| crystal | case | method | remark | minimum bond distance r_min(Ni–Si) [Å] | maximum Ni–Si bond length [Å] | Ni–Ru bond length to the adsorbate [Å] |
|---|---|---|---|---|---|---|
| clean (010)-oriented NiSi surface (Pnma convention, b shorter than a and c) | surface Ni atom (bonded to 6 Si, and to Ru of the adsorbate; 1.2 Å below the adsorbate-free surface's top heavy atom) beside intact adsorbed RuO4, coverage = 0.89/nm2 | r2SCAN+rVV10 | the thin slab distorts; the surface is metastable, as it has a lower form; partly dissociated, with a bond stretched by over 18%; at best metastable, as a reacted form is lower | 2.33 | 2.62 | 2.76 |